First-principles data

formula, space group, system, method, remark, result
beta-silicon nitride, P63/m, "C(N)-O(N) complex, in its lowest form at each charge", DD-r²SCAN, the pair may not be bound; its two charges lie on unlike sites or axes; not checked against measurements, transition level above valence band (+2/+1) 0.93 eV; pressure coefficient of the transition level's height above the valence band (+2/+1) 13 meV/GPa; pressure coefficient of the transition level's depth below the conduction band (+2/+1) 1 meV/GPa
an adatom of Al on free-standing monolayer InSe, -, -, DFT-HSE06, depends on the cell's size; the same atoms are lower as another defect; such values missed their lab check, transition level above valence band (0/-1) 2.31 eV; transition level below conduction band (0/-1) -0.04 eV; transition level relative to the vacuum level (0/-1) -4.13 eV